Computed values

Compound, Symmetry, System, Theory, Remark, Result
gaseous W(C2Me2)(CO)4, -, name: (2-butyne)tetracarbonyltungsten, PBE0-D3(BJ)//ωB97X-D3(BJ), not checked against measurements, first vertical ionization energy 7.59 eV; adiabatic ionisation energy 7.42 eV; vertical EA 0.62 eV; adiabatic electron affinity (AEA) 1.03 eV; vertical detachment energy of the anion 2.04 eV
"Si(110), with one H on each top Si atom", -, "etch step (*Si)(*SiH)2SiF + HF(g) + NH3(g) → (*Si)(*SiH)SiF2 + *SiH2 + NH3(g) (HF breaking the Si-Si chain bond, with NH3 as the proton's relay), 1.25 nm² cell", HSE06-D3(BJ)//r²SCAN+rVV10 with a CCSD(T) cluster correction, r2SCAN+rVV10 missed its lab check on barriers, activation energy Ea with respect to the adsorbed reactant state 1.60 eV; barrier height relative to the separated reactants 0.78 eV; reverse barrier height measured from the adsorbed product state 1.29 eV
non-crystalline In–Ga–Zn oxide with [In]:[Ga]:[Zn] = 10:1:1, -, "O atom (bonded to 3 In at 2.04 to 2.15 Å), quenched structure 1, no defects", LAK on r²SCAN geometries, such values missed their lab check; a learned potential made the glass, oxygen-17 quadrupolar coupling C_Q 4.17 MHz
TiN, "Fm-3m, no. 225", diffusion of interstitial ruthenium, optB86b-vdW on r²SCAN geometries, not checked against measurements, migration energy for three-dimensional diffusion 0.67 eV; E_sol of Ru at the highest saddle point (μ_Ru = E_bulk) 10.13 eV
H-atom loss on electron ionization of gaseous GeH(NH2) (products: Ge(NH2)⁺ + H + 2 e⁻), -, -, PBE0-D3(BJ)//ωB97X-D3(BJ), not checked against measurements, minimum energy thermochemically required for the reaction at 0 K 9.71 eV
BHI adsorbed on Mo(321), -, -, RPBE//rev-vdW-DF2, the same calculation in rev-vdW-DF2 missed its lab check, "formation energy taking BH3(g), HI(g) and H2(g) as reference states -2.28 eV"
In-Zn-O in the amorphous phase (In:Zn at. ratio 1:5), -, "Zn atom (bonded to 3 O; to 4 O without the defect; 2.76 Å from the defect) at an O vacancy holding one H (charge +1; as H on metal; the missing O was bonded to 1 In and 3 Zn; nearest metals Zn at 1.9 Å, Zn at 2.0 Å, In at 2.4 Å, Zn at 2.8 Å and Zn at 3.1 Å)", r2SCAN, "not checked against measurements; a learned potential made the glass; without the cell's charged background, about 0.2 eV higher per unit of positive charge; with the core hole its sign may differ", initial-state Zn 1s core-level binding energy shift relative to the Zn average in the defect-free film 1.28 eV; initial-state Zn 1s core-level binding energy shift relative to the same atom in the defect-free structure 0.73 eV
monoclinic HfO2, -, "bromine atom occupying an oxygen lattice site, at the O site with 3 Hf neighbors (average distance 2.08 Å), spin moment 0 μB in the +5 charge state and 1 μB in the +4 charge state", HISS, "it has rearranged away from the named sites; a lower electronic state was found; one charge is never the lowest (negative U); an unsure charge correction; such barriers missed their lab check, and real ones can be far lower", "non-radiative electron-capture barrier by Marcus theory, starting from charge state +5 1.22 eV"
non-crystalline In–Ga–Zn oxide with [In]:[Ga]:[Zn] = 4:2:3, -, nearest metal to an H on metal at an O vacancy holding one H (charge +1), LAK on r²SCAN geometries, such values missed their lab check; a learned potential made the glass; some sites include a lasting rearrangement of the glass, highest gallium-71 quadrupolar coupling magnitude C_Q across 7 sites where the atom is gallium 27.1 MHz; standard deviation (1σ) of the magnitude of the ⁷¹Ga quadrupolar coupling constant C_Q over 7 sites where that atom is Ga 6.4 MHz
Zn in place of one Si atom 2.7 Å below the Si-terminated hexagonal MoSi2(10-11) surface, -, -, r²SCAN+rVV10 on rescaled rev-vdW-DF2 geometries, the same calculation in rev-vdW-DF2 missed its lab check on pure metals, substitution energy of Zn for Si relative to bulk Zn and bulk Si 0.86 eV; energy change on moving the impurity to this site from an equivalent site 4.5 Å below the surface -0.04 eV
the gas-phase dissociative electron attachment e⁻ + RuBr2(CO) → RuBr(CO) + Br⁻, -, -, r²SCAN-D4//ωB97X-D3(BJ), not checked against measurements; a ground state's spin is unsure, minimum energy thermochemically required for the reaction at 0 K -0.13 eV
non-crystalline In–Ga–Zn oxide with [In]:[Ga]:[Zn] = 4:1:1, -, "O atom (neighbours In at 2.04 Å (which has 5 O), In at 2.08 Å (5 O), In at 2.11 Å (5 O)), pristine, quenched model 2, 1 eV broadening, energies calibrated against the measured ZnO peak", LAK with a full core hole on r²SCAN geometries, such values missed their lab check; a learned potential made the glass, photon energy at which the O K-edge absorption cross section first reaches 0.25 Mb 531.52 eV; centroid energy of the O K-edge absorption spectrum between 528 and 548 eV 538.40 eV; photon energy of the 1st of 4 absorption maxima at the oxygen K edge 533.4 eV; O K-edge absorption peak energy (2nd of 4 peaks) 536.8 eV; energy of the 3rd of 4 peaks in the O K-edge XAS spectrum 541.3 eV; photon energy of the 4th of 4 absorption maxima at the oxygen K edge 544.5 eV
otherwise H-covered 4H-SiC(0001) with bilayer steps, -, "reaction SiCl2(g) → SiCl2* (addition to dangling bonds; the Si atom bridges the two sites) at two neighbouring atoms of a step's edge (bare C and bare C), 2.62 nm² cell", r²SCAN+rVV10, other bonds change too, ΔZPE‡ (transition state minus adsorbed state) -0.02 eV; ZPE(TS) − ZPE(separated reactants) 0.07 eV; zero-point energy correction to the reaction energy from the separated reactants to the product 0.07 eV
"thermal ALD of Rh on Rh(111) from [RhCl(CO)2]2, then N2O", -, "doses: 10 Pa for 2 s then 100 Pa for 10 s, with 5 s purges", a mean-field microkinetic model on RPBE//rev-vdW-DF2 (worse than guessing on published processes), "this model missed its lab check; the model has no sink for the precursor's carbon, so any that stays limits growth; no growth of Rh; that may be false, as this functional puts deposition too far uphill", "net GPC (Rh, 100 °C) 0.0059 atoms/nm²"
rutile SnO2, P42/mnm, "F migration by the interstitial mechanism, path: the lowest for long-range travel along one line, charge -1", r2SCAN, not checked against measurements, "lowest eigenvalue of the saddle-point elastic dipole tensor relative to the orientation-averaged ground state (positive for lattice expansion) -2.8 eV; middle principal value of the elastic dipole difference between the transition state and the orientational average of the ground state, positive for expansion 1.1 eV; largest eigenvalue of ΔPij = Pij(saddle) − ⟨Pij(ground state)⟩ averaged over orientations (positive for lattice expansion) 4.1 eV"
LuSi, "Cmcm, no. 63", silicon-on-lutetium antisite, r²SCAN + dilute-defect thermodynamics with r²SCAN vibrations, not checked against measurements, base-10 logarithm of the equilibrium number of defects per lattice site at 400 °C in the stoichiometric compound -19.8; base-10 logarithm of the equilibrium number of defects per lattice site at 400 °C in off-stoichiometric material with 0.2 at.% excess lutetium -45.2; base-10 logarithm of the equilibrium number of defects per lattice site at 400 °C in off-stoichiometric material with 0.2 at.% excess silicon -2.7
individual F atom on the (110) surface of W, -, -, PBEsol, the same calculation in r2SCAN+rVV10 missed its lab check on barriers, adatom migration barrier for hopping in the most favourable direction 0.055 eV; hopping diffusion barrier E_hop along the next-easiest direction after the easiest 0.153 eV
hcp Ru(0001) / B20 PtAl(001) junction, -, "bottom-to-top order, 15:4 surface-cell match, maximum strain 1%, 7° twist between close-packed rows of successive crystals", PBEsol with spin–orbit coupling + Landauer transport, "the same calculation in r2SCAN missed its lab check on sharp joins of pure metals; an idealized interface; sensitive to the cell, as the crystal has few channels; may not be converged", specific resistance (resistance × area) 8.50 fΩ m²; average reflection probability R for electrons incident from the lower Ru side 94.7 %; average electron reflection probability on incidence from the upper PtAl 54.5 %; area-normalized Landauer conductance 0.08772 ×10¹⁵ S/m²
amorphous SiO2 with one OH group per six Si atoms (Si36O75H6 model), -, "reaction Si-O + H2 → Si-H + H-O of one molecule with one Si-O bond, at a typical Si–O–Si linkage of 134°, breaking bond 1.61 Å, target Si bonded to 4 O, leaving O to 2 Si", r²SCAN+rVV10, this method missed its lab check on reaction energies; the glass is a bond-switching model, "ΔrE relative to the infinitely separated molecule and glass, negative if exoergic 1.48 eV"
m-phase HfO2(001) on an amorphous SiO2 layer, -, O atom (bonded to 1 Si at 1.67 Å and 2 Hf at 2.10 to 2.11 Å; 2.3 Å from the defect's centre; 0.3 Å into the monoclinic HfO2 from the interface) at an O vacancy (charge +1; spin moment 1 μB; 2.6 Å into the monoclinic HfO2 from the interface) in a stack, r²SCAN ΔSCF on HSE06 geometries, atoms' shifts narrowly missed their lab check; one small model of the interface; the mean of any spin-split line, O 1s core-level shift relative to the same atom in the defect-free structure 0.67 eV
transition state of the gas-phase reaction Hf(CH3)2Cp2 + Si(NH2)4 → Hf(NHSi(NH2)3)(CH3)2Cp + CpH, -, singlet path; second reactant: a molecular model of an amino group; surface modeled: silicon nitride, ωB97X-D3(BJ), "another of the model's groups binds in the highest saddle, which may lie too low", imaginary frequency magnitude 1514 cm⁻¹; r(Hf–N) for the extra bond linking the two reactants 2.39 Å; MBO of the extra Hf–N bond between the two reactants 0.42; Hirshfeld partial charge summed over the first reactant's atoms -0.16 e
Si(CH3)3(OC(CH3)(CHC(CH3)(O))) adsorbed on Cu(111), -, -, rev-vdW-DF2, this method missed its lab check on binding energies, Gibbs free energy change on adsorption (harmonic) at 200 °C and 10 Pa 0.43 eV; Gibbs free energy change on adsorption (harmonic) at 300 °C and 10 Pa 0.72 eV; Gibbs free energy change on adsorption (harmonic) at 400 °C and 10 Pa 1.02 eV
the reaction IrO(CH2CHCH2)* → IrO* + CH2CHCH2* on Ir(111), -, -, RPBE//rev-vdW-DF2, this method puts whole depositions too far uphill, reaction energy at infinite separation of the adsorbed species -0.60 eV
clean Ru(0001), -, "(cyclopentadienyl)tris(dimethylamido)hafnium adsorbed on a full inhibitor layer of hexafluoroacetylacetone (enol) (bound by Hhfac → C5HO2F6* + ½ H2; 2.5 per nm²), surface cell area 1.57 nm²", transition-state theory on optB88-vdW//r²SCAN+rVV10, not checked against measurements; with estimated vibrations, "Ea(molecular desorption, 250 °C) in the Arrhenius rate law 0.93 eV; log10[k_des,mol (s⁻¹)] at 150 °C 8.0; log10[k_des,mol (s⁻¹)] at 250 °C 10.1; log10[k_des,mol (s⁻¹)] at 350 °C 11.5"
"InGaZnO4 (amorphous, low density, 4.75 g/cm³)", -, "Zn atom (bonded to 4 O at 1.91 to 1.99 Å), quenched structure 6, no defects", HSE06 on r²SCAN geometries, "such values missed their lab check; a learned potential made the glass; the sign means little, as η is near 1", ⁶⁷Zn quadrupolar coupling constant C_Q -18.9 MHz
"hydrogen-occupied oxygen vacancy (one H) in a-In-Ga-Zn-O, metal atomic ratio In:Ga:Zn = 1:1:4", -, "EF − E_CBM = 0, vs. ½O2 and ½H2", HSE06 (relaxed in HSE06), a learned potential made the glass; not checked against measurements, SD of E_form over sites (charge state +1) 0.34 eV
reaction 5/8 Mo3Si(s) + SiH2Cl2(g) → 3/8 Mo5Si3(s) + 1/2 SiCl4(g) + H2(g), -, -, rev-vdW-DF2, not checked against measurements, ΔE_elec of reaction -0.46 eV; reaction free energy at 200 °C with each gas at 1 bar -0.65 eV; reaction free energy at 300 °C with each gas at 1 bar -0.68 eV; reaction free energy at 400 °C with each gas at 1 bar -0.71 eV
one Sn atom filling a single Si vacancy 2.5 Å beneath the Ni/Si-terminated (111) facet of NiSi, -, lattice constants ordered b < a < c, rev-vdW-DF2, -, Sn height above the topmost atoms of the clean surface -2.30 Å; deviation of the tin atom from the regular lattice position 0.19 Å; Sn–Ni nearest-neighbour distance 2.45 Å; Sn–Si nearest-neighbour distance 2.81 Å; Bader charge on Sn 0.56 e; maximum host-atom displacement 0.42 Å
non-crystalline In–Ga–Zn oxide with [In]:[Ga]:[Zn] = 1:3:6, -, "O atom (bonded to 1 Ga and 3 Zn; 3.74 Å from the defect) at interstitial H (charge +1; as a hydroxyl; nearest metals Ga at 2.3 Å, Zn at 2.5 Å, In at 2.6 Å, In at 2.9 Å and Ga at 2.9 Å)", LAK on r²SCAN geometries, "such values missed their lab check; a learned potential made the glass; the sign means little, as η is near 1", oxygen-17 quadrupolar coupling C_Q 1.82 MHz
Cu substituting for Al at the (211) twin boundary in θ-CuAl2, -, 1.36 solute atoms per nm², r²SCAN + Landauer transport, this method missed its lab check on pure metals' clean boundaries; may include another fault beside the boundary; may not be converged, change in specific resistance relative to the clean grain boundary 0.083 fΩ m²; specific resistance (resistance × area) 0.997 fΩ m²; mean reflection coefficient for electrons 48.7 %; area-normalized Landauer conductance 0.4883 ×10¹⁵ S/m²
amorphous Al2O3 with 7.2 OH per nm², -, "reaction SiMe2Cl2 → SiMe2Cl* + Cl* (SiMe2Cl2 = dichlorodimethylsilane), 1.11 nm² cell, gas at 10 Pa", transition-state theory on optB88-vdW//r²SCAN+rVV10, "r2SCAN+rVV10 missed its lab check on sticking probabilities; a lower path may exist; a product has no bond to the surface, and might desorb; one patch of a glass that a learned potential made; the product can fall back, so it assumes a further step that takes 1 s; the slab has a lower form; with estimated vibrations", "log10(r_net / s⁻¹) per site at 150 °C, competing reactions neglected -4.4; log10(r_net / s⁻¹) per site at 250 °C, competing reactions neglected -3.7; log10(r_net / s⁻¹) per site at 350 °C, competing reactions neglected -3.3; log10(r_net / s⁻¹) per site at 450 °C, competing reactions neglected -3.9"
antipolar orthorhombic (Pbca) Hf0.25Zr0.75O2 with Ce on 6.25% of the cation sites, -, "stress-free, one quasi-random Zr23Hf7Ce2O64 cell", r²SCAN+rVV10, not checked against measurements, energy above the polar orthorhombic phase (Pca2_1) -11.5 meV per formula unit